HfCp(NH)Cl adsorbed on Hf/N-terminated HfN(100)
functional: rev-vdW-DF2
Hf-Cl bond length within the adsorbate: 2.52 Å
Hf-N bond length within the adsorbate: 2.01 Å